Simulation summary

Task: estimate the HSE06 result for Ca1 Ga1 Si1 Zn2 [I4mm, no. 107].
Answer: elastic stiffness c33 159.9 GPa, elastic stiffness c44 59.09 GPa, polycrystalline Poisson's ratio ν (Hill average) 0.189, polycrystalline P-wave velocity 5.359 km/s, transverse elastic wave velocity in the polycrystal 3.318 km/s and Debye temperature from elastic constants 410.4 K

Q: What does PBEsol give for Sr1 Y1 Zn1 [I4/mmm, no. 139]?
A: The elastic stiffness c33 is 49.56 GPa, the elastic stiffness c44 is 14.13 GPa, the direction-averaged ωp is 2.263 eV, the free-carrier plasma energy in the ab plane is 2.656 eV, the intraband plasma frequency ωp (E ∥ c) is 1.121 eV and the orientation-averaged ρλ product is 18.47 10⁻¹⁶ Ω m².

Task: estimate the HSE06 result for Sb2 Si2 Ta1 V1 [P4mm, no. 99].
Answer: elastic stiffness c33 297.0 GPa, elastic stiffness c44 124.7 GPa, polycrystalline Poisson's ratio ν (Hill average) 0.187, polycrystalline P-wave velocity 5.995 km/s, transverse elastic wave velocity in the polycrystal 3.719 km/s and Debye temperature from elastic constants 474.8 K

Q: What does HSE06 give for Al4 Ni1 Si1 [P4/mmm, no. 123]?
A: The elastic stiffness c33 is 159.0 GPa, the elastic stiffness c44 is 62.40 GPa, the polycrystalline Poisson's ratio ν (Hill average) is 0.270, the polycrystalline P-wave velocity is 7.300 km/s, the transverse elastic wave velocity in the polycrystal is 4.097 km/s and the Debye temperature from elastic constants is 535.3 K.

Task: estimate the vdW-DF result for Ga1 In1 S1 Se1 [P6_3mc, no. 186].
Answer: elastic stiffness c33 24.06 GPa, elastic stiffness c44 4.17 GPa and polycrystalline Poisson's ratio ν (Hill average) 0.286

Task: estimate the PBEsol result for Ga2 H2 Sr1 [P-3m1, no. 164].
Answer: elastic stiffness c33 68.40 GPa, elastic stiffness c44 47.59 GPa, polycrystalline Poisson's ratio ν (Hill average) 0.145, polycrystalline P-wave velocity 4.737 km/s, transverse elastic wave velocity in the polycrystal 3.052 km/s and Debye temperature from elastic constants 404.0 K

Q: What does PBEsol give for LiFe2SiP [I4mm]?
A: The elastic stiffness c33 is 233.0 GPa, the elastic stiffness c44 is 49.58 GPa, the polycrystalline Poisson's ratio ν (Hill average) is 0.312, the polycrystalline P-wave velocity is 6.981 km/s, the transverse elastic wave velocity in the polycrystal is 3.652 km/s and the Debye temperature from elastic constants is 519.3 K.

Q: What does PBEsol give for C1 Mo1 W1 [P-3m1, no. 164]?
A: The elastic stiffness c33 is 525.6 GPa, the elastic stiffness c44 is 148.6 GPa, the direction-averaged ωp is 5.833 eV, the free-carrier plasma energy in the ab plane is 5.811 eV, the intraband plasma frequency ωp (E ∥ c) is 5.879 eV and the orientation-averaged ρλ product is 8.966 10⁻¹⁶ Ω m².

Task: estimate the PBEsol result for La1 Si1 Zn1 [P6_3/mmc, no. 194].
Answer: elastic stiffness c33 122.2 GPa, elastic stiffness c44 63.77 GPa, polycrystalline Poisson's ratio ν (Hill average) 0.207, polycrystalline P-wave velocity 5.293 km/s, transverse elastic wave velocity in the polycrystal 3.217 km/s and Debye temperature from elastic constants 379.2 K

Q: What does HSE06 give for As1 Ga1 N2 Sb2 [P3m1, no. 156]?
A: The elastic stiffness c33 is 139.2 GPa, the elastic stiffness c44 is 44.25 GPa, the polycrystalline Poisson's ratio ν (Hill average) is 0.369, the polycrystalline P-wave velocity is 4.305 km/s, the transverse elastic wave velocity in the polycrystal is 1.958 km/s and the Debye temperature from elastic constants is 247.7 K.

Task: estimate the HISS result for Be1 Ge1 Hg1 S4 [I-4, no. 82].
Answer: elastic stiffness c33 77.19 GPa, elastic stiffness c44 40.48 GPa, polycrystalline Poisson's ratio ν (Hill average) 0.265, polycrystalline P-wave velocity 4.502 km/s, transverse elastic wave velocity in the polycrystal 2.546 km/s and Debye temperature from elastic constants 307.0 K

Task: estimate the r²SCAN result for delafossite ScCuO2 [R-3m, no. 166].
Answer: elastic stiffness c33 394.0 GPa, elastic stiffness c44 18.45 GPa and polycrystalline Poisson's ratio ν (Hill average) 0.358

Task: estimate the PBEsol result for BaAl4 [I4/mmm].
Answer: elastic stiffness c33 115.8 GPa, elastic stiffness c44 33.43 GPa, polycrystalline Poisson's ratio ν (Hill average) 0.244, polycrystalline P-wave velocity 5.344 km/s, transverse elastic wave velocity in the polycrystal 3.110 km/s and Debye temperature from elastic constants 361.7 K

Task: estimate the HSE06 result for Ca1 Cu2 Ga2 Sc1 [P-3m1, no. 164].
Answer: elastic stiffness c33 99.66 GPa, elastic stiffness c44 29.13 GPa, polycrystalline Poisson's ratio ν (Hill average) 0.223, polycrystalline P-wave velocity 4.926 km/s, transverse elastic wave velocity in the polycrystal 2.942 km/s and Debye temperature from elastic constants 363.4 K

Task: estimate the LDA result for Hf2 N2 Se1 [P6_3/mmc, no. 194].
Answer: elastic stiffness c33 285.5 GPa, elastic stiffness c44 91.87 GPa, polycrystalline Poisson's ratio ν (Hill average) 0.303, polycrystalline P-wave velocity 5.213 km/s, transverse elastic wave velocity in the polycrystal 2.770 km/s and Debye temperature from elastic constants 379.7 K

Task: estimate the PBEsol result for K2 O2 Zn1 [I4/mmm, no. 139].
Answer: elastic stiffness c33 96.29 GPa, elastic stiffness c44 9.53 GPa, polycrystalline Poisson's ratio ν (Hill average) 0.304, polycrystalline P-wave velocity 4.254 km/s, transverse elastic wave velocity in the polycrystal 2.257 km/s and Debye temperature from elastic constants 277.4 K

Task: estimate the PBEsol result for As2 C1 Sc2 Y2 [I4/mmm, no. 139].
Answer: elastic stiffness c33 202.6 GPa, elastic stiffness c44 37.75 GPa, polycrystalline Poisson's ratio ν (Hill average) 0.249, polycrystalline P-wave velocity 5.818 km/s, transverse elastic wave velocity in the polycrystal 3.363 km/s and Debye temperature from elastic constants 412.4 K

Task: estimate the PBEsol result for HfZnIn [P63/mmc].
Answer: elastic stiffness c33 189.0 GPa, elastic stiffness c44 82.04 GPa, direction-averaged ωp 3.810 eV, free-carrier plasma energy in the ab plane 2.647 eV, intraband plasma frequency ωp (E ∥ c) 5.435 eV and orientation-averaged ρλ product 20.63 10⁻¹⁶ Ω m²

Task: estimate the r²SCAN result for Ge1 Mg1 Se4 Zn1 [I-4, no. 82].
Answer: elastic stiffness c33 54.16 GPa, elastic stiffness c44 29.86 GPa, ω_max(Γ) of the simulation cell 298.2 cm^-1, polycrystalline Poisson's ratio ν (Hill average) 0.262, polycrystalline P-wave velocity 3.863 km/s and transverse elastic wave velocity in the polycrystal 2.193 km/s

Q: What does r²SCAN give for Ge1 Pb1 Sn1 [P3m1, no. 156]?
A: The elastic stiffness c33 is 80.57 GPa, the elastic stiffness c44 is 17.32 GPa, the polycrystalline Poisson's ratio ν (Hill average) is 0.311, the polycrystalline P-wave velocity is 3.124 km/s, the transverse elastic wave velocity in the polycrystal is 1.636 km/s and the Debye temperature from elastic constants is 170.1 K.

Q: What does PBEsol give for VWC [P31m]?
A: The elastic stiffness c33 is 494.8 GPa, the elastic stiffness c44 is 179.0 GPa, the polycrystalline Poisson's ratio ν (Hill average) is 0.279, the polycrystalline P-wave velocity is 6.652 km/s, the transverse elastic wave velocity in the polycrystal is 3.684 km/s and the Debye temperature from elastic constants is 542.0 K.

Task: estimate the HSE06 result for In1 Pt2 Sc3 [P4/mmm, no. 123].
Answer: elastic stiffness c33 112.0 GPa, elastic stiffness c44 61.24 GPa, polycrystalline Poisson's ratio ν (Hill average) 0.307, polycrystalline P-wave velocity 4.248 km/s, transverse elastic wave velocity in the polycrystal 2.242 km/s and Debye temperature from elastic constants 277.6 K

Q: What does BEEF-vdW give for LiSr2AgP2 [P-6m2]?
A: The elastic stiffness c33 is 70.58 GPa, the elastic stiffness c44 is 31.56 GPa, the polycrystalline Poisson's ratio ν (Hill average) is 0.213, the polycrystalline P-wave velocity is 4.714 km/s, the transverse elastic wave velocity in the polycrystal is 2.846 km/s and the Debye temperature from elastic constants is 327.9 K.

Task: estimate the HSE06 result for Nb1 Ni2 Si2 [I4/mmm, no. 139].
Answer: elastic stiffness c33 340.7 GPa, elastic stiffness c44 100.1 GPa, polycrystalline Poisson's ratio ν (Hill average) 0.304, polycrystalline P-wave velocity 6.972 km/s, transverse elastic wave velocity in the polycrystal 3.701 km/s and Debye temperature from elastic constants 528.3 K

Task: estimate the HSE06 result for LaCu2Al3 [P6/mmm].
Answer: elastic stiffness c33 170.6 GPa, elastic stiffness c44 76.16 GPa, polycrystalline Poisson's ratio ν (Hill average) 0.228, polycrystalline P-wave velocity 5.655 km/s, transverse elastic wave velocity in the polycrystal 3.356 km/s and Debye temperature from elastic constants 423.7 K

Q: What does HSE06 give for Au3BiS4 [I-42m]?
A: The elastic stiffness c33 is 76.97 GPa, the elastic stiffness c44 is 17.68 GPa, the polycrystalline Poisson's ratio ν (Hill average) is 0.419, the polycrystalline P-wave velocity is 3.292 km/s, the transverse elastic wave velocity in the polycrystal is 1.232 km/s and the Debye temperature from elastic constants is 143.8 K.

Q: What does PBEsol give for Pb5 Se3 Sn1 Te3 [P3m1, no. 156]?
A: The elastic stiffness c33 is 69.92 GPa, the elastic stiffness c44 is 46.74 GPa, the polycrystalline Poisson's ratio ν (Hill average) is 0.255, the polycrystalline P-wave velocity is 3.288 km/s, the transverse elastic wave velocity in the polycrystal is 1.885 km/s and the Debye temperature from elastic constants is 199.7 K.

Q: What does PBEsol give for Ba1 Ga3 Zn1 [I-4m2, no. 119]?
A: The elastic stiffness c33 is 88.17 GPa, the elastic stiffness c44 is 45.39 GPa, the direction-averaged ωp is 5.032 eV, the free-carrier plasma energy in the ab plane is 5.230 eV, the intraband plasma frequency ωp (E ∥ c) is 4.613 eV and the orientation-averaged ρλ product is 15.60 10⁻¹⁶ Ω m².

Task: estimate the PBEsol result for BeMgCd2Se4 [P-42m].
Answer: elastic stiffness c33 69.85 GPa, elastic stiffness c44 28.55 GPa, ω_max(Γ) of the simulation cell 440.1 cm^-1, polycrystalline Poisson's ratio ν (Hill average) 0.337, polycrystalline P-wave velocity 4.135 km/s and transverse elastic wave velocity in the polycrystal 2.050 km/s

Q: What does PBEsol give for Ca5Ga [P4/mmm]?
A: The elastic stiffness c33 is 31.31 GPa, the elastic stiffness c44 is 18.30 GPa, the direction-averaged ωp is 3.050 eV, the free-carrier plasma energy in the ab plane is 3.131 eV, the intraband plasma frequency ωp (E ∥ c) is 2.883 eV and the orientation-averaged ρλ product is 24.37 10⁻¹⁶ Ω m².

Task: estimate the HSE06 result for Cd3 Ir2 [P-3m1, no. 164].
Answer: elastic stiffness c33 280.9 GPa, elastic stiffness c44 33.08 GPa, polycrystalline Poisson's ratio ν (Hill average) 0.363, polycrystalline P-wave velocity 3.757 km/s, transverse elastic wave velocity in the polycrystal 1.743 km/s and Debye temperature from elastic constants 217.9 K

Q: What does PBEsol give for Cd1 Na1 P1 [P4/nmm, no. 129]?
A: The elastic stiffness c33 is 73.83 GPa, the elastic stiffness c44 is 17.83 GPa, the polycrystalline Poisson's ratio ν (Hill average) is 0.288, the polycrystalline P-wave velocity is 4.045 km/s, the transverse elastic wave velocity in the polycrystal is 2.208 km/s and the Debye temperature from elastic constants is 262.8 K.